a GdOs2Si2(100) slab [I4/mmm, #139] (4.1 Å thick) was studied in PET-OMat-S (machine-learned potential), where its surface energy σ equals 2.90 J m⁻².
a MnFe4Ni(010) slab [Amm2, #38] (5.7 Å thick) was studied in MEAM (force field), where its surface energy σ equals 2.24 J m⁻².
Within mBEEF, a NiCuAl3(11-20) slab [R3m, #160] (5.5 Å thick) (remark: doubtful: it includes the strain energy of another functional's geometry) is found to have a surface energy σ of 1.40 J m⁻².
Within GGA-PBEsol, an AuZn5(001) slab [P21/m, #11] (11.3 Å thick) is found to have a surface energy σ of 1.01 J m⁻².
Within DFT-LDA, a CaMgYZn(110) slab [P4mm, #99] (10.1 Å thick) (remark: doubtful: it includes the strain energy of another functional's geometry) is found to have a surface energy σ of 0.88 J m⁻².
a magnesium metavanadate(001) slab [C2/c, #15] (10.8 Å thick) was studied in r2SCAN+rVV10, where its surface energy σ equals 1.05 J m⁻².
an Y6FeSn2(10-10) slab [P-62m, #189] (20.9 Å thick) was studied in r2SCAN meta-GGA (remark: doubtful: it includes the strain energy of another functional's geometry), where its surface energy σ equals 1.16 J m⁻².
Within DFT-LDA, the (100) surface of Y2RhSn [P21/m] (17.4 Å film) (remark: doubtful: it includes the strain energy of another functional's geometry) is found to have a surface energy σ of 1.13 J m⁻².